Calculations on trigonal Sn₃Ag₃Cu₄ (P3m1) with MS-PBEl yield a DOS within ~0.2 eV of EF of 0.361 states/eV per atom.